DFT results

We ran DFT (PBEsol) on CdCo$_2$P$_2$ (I4/mmm) ((100)-plane biaxial strain: -0.75%) (remark: without LO-TO splitting) and found that its top zone-centre optical mode is 493 cm^-1.

When Ti$_3$Mo$_3$SnGe (R3) is calculated with DFT (PBEsol), the C33 is 282.3 GPa, the C44 is 82.17 GPa, the isotropic Poisson ratio (VRH) is 0.323, the longitudinal sound velocity v$_l$ (polycrystalline) is 5.848 km/s, the speed of sound (shear waves, polycrystal) is 2.988 km/s and the elastic Debye temperature θ$_D$ is 397.6 K.

When Ba2SiO4 (I4/mmm) is calculated with hybrid DFT (HSE06), the calculated E$_{gap}$ is 4.5 eV.

When cubic antiperovskite Ca3GeO (Pm-3m) is calculated with DFT (PBEsol) (remark: without LO-TO splitting), the top zone-centre optical mode is 342 cm^-1.

We ran hybrid DFT (HSE06) on BaYZn2Ge2 (P-3m1) (on the lattice of BaCaZn2Ge2) and found that its density of electronic states g(E) within roughly 0.2 eV on either side of the Fermi level is 0.541 states/eV per atom.

We ran DFT (PBEsol) on Gd$_3$RbNa$_2$S$_6$ (C2/m) and found that its magnetic moment per atom is 1.8 μ_B/atom.

We ran hybrid DFT (HSE06) on Sr$_2$Cu$_3$Sn (R$\bar{3}$m) and found that its calculated E$_{gap}$ is 0.0 eV.

When TaNbWSi6 (P2) is calculated with DFT (PBEsol), the density of electronic states g(E) within roughly 0.2 eV on either side of the Fermi level is 0.306 states/eV per atom, the Hill-averaged shear modulus G$_H$ is 156.1 GPa, the isotropic Young's modulus in the Voigt–Reuss–Hill (VRH) scheme is 373.4 GPa, the isotropic Poisson ratio (VRH) is 0.196, the longitudinal sound velocity v$_l$ (polycrystalline) is 7.069 km/s and the speed of sound (shear waves, polycrystal) is 4.346 km/s.

We ran DFT (PBEsol) on ordered MgZn$_{0.5}$Cd$_{0.5}$TiO$_4$ (Imm2) and found that its conduction-band effective mass is 0.75 m_0.

We ran DFT (PBEsol) on SrAuLiSi$_2$ (I$\bar{4}$m2) and found that its C33 is 138.4 GPa, its C44 is 57.88 GPa, its intraband plasma frequency ω$_p$ (isotropic average) is 4.740 eV, its intraband plasma frequency ω$_p$ (E ∥ ab) is 4.453 eV, its ħω_p,c is 5.267 eV and its direction-averaged ρλ is 15.75 10⁻¹⁶ Ω m².

When WZnAl$_2$ (I$\bar{4}$m2) (under an applied pressure of 5 GPa) is calculated with HISS, the lowest zone-centre optic mode frequency (negative when imaginary) is 154.6 cm^-1.

We ran OFR2 on ZrCu2Pb2 (I4/mmm) (on the lattice of ZrCu2Ge2) and found that its density of electronic states g(E) within roughly 0.2 eV on either side of the Fermi level is 0.346 states/eV per atom.

We ran BEEF-vdW on Zr$_6$ScGa$_2$N$_3$ (C2/m) and found that its V/N is 17 Å^3/atom.

When FeAsTe (P2$_1$/c) is calculated with PET-OMat-S (machine-learned potential), the formation energy from the elements is -0.3 eV atom⁻¹.

We ran MACE-MPA-0 (machine-learned potential) on LaCoNiAs$_2$ (I$\bar{4}$m2) (-2% uniaxial strain parallel to [001]) and found that its ΔE vs. the undeformed cell is 1.453 meV/atom and its uniaxial stress (tension positive) is -1.462 GPa.

We ran PET-OMAD-S+D3(BJ) (machine-learned potential) on GeS$_2$ (germanium disulphide) (Ibam) (keeping the SiS$_2$ lattice) and found that its lowest zone-centre optic mode frequency (negative when imaginary) is 84.50 cm^-1.